When Pt₃Ti₂Hf₃ (#193) is calculated with DFT (r2SCAN), the density of states within about 0.4 eV of the Fermi energy is 0.803 states/eV per atom.
We ran HSE12s on a sheet of Ge3As2P (C2/m) (2 layers) and found that its VBM depth below vacuum is 5.36 eV.
When Ba2CaTaO6 (C2/m) is calculated with hybrid DFT (HSE06), the density of states within about 0.4 eV of the Fermi energy is 0.666 states/eV per atom.
When InAu₅PdSb (#38) is calculated with DFT (r2SCAN), the atomic volume is 18.5 Å³ per atom.